Computed values

Al$_{2}$RuFeO$_{6}$ (space group C2/m, No. 12) was studied in DFT (r2SCAN), where its average distance from the Al site to the atoms in its nearest-neighbour shell equals 1.762 Å. Al$_{4}$GeO$_{8}$ (space group C2/m, No. 12) was studied in DFT (PBEsol), where its average distance from the Al site to the atoms in its nearest-neighbour shell equals 1.863 Å. InAl$_{3}$O$_{6}$ (space group Cm, No. 8) was studied in DFT (PBE), where its average distance from the Al site to the atoms in its nearest-neighbour shell equals 1.880 Å. Within DFT (r2SCAN), Al$_{2}$NAs (space group Cm, No. 8) (on the lattice of Ga2NAs) (remark: doubtful: the result may have an error that comes from the set-up or the analysis) is found to have an average distance from the Al site to the atoms in its nearest-neighbour shell of 2.150 Å. Within DFT (PBEsol), TaNbAl4 (space group P2) is found to have an average distance from the Al site to the atoms in its nearest-neighbour shell of 2.977 Å. NiPdAl$_{2}$ (space group P2$_{1}$/m, No. 11) was studied in DFT (PBE), where its average distance from the Al site to the atoms in its nearest-neighbour shell equals 2.578 Å. Within DFT (PBEsol), theta-aluminum oxide is found to have an average distance from the Al site to the atoms in its nearest-neighbour shell of 1.866 Å. Within DFT (PBEsol), CoNi3Al4 (space group Pm) is found to have an average distance from the Al site to the atoms in its nearest-neighbour shell of 2.478 Å.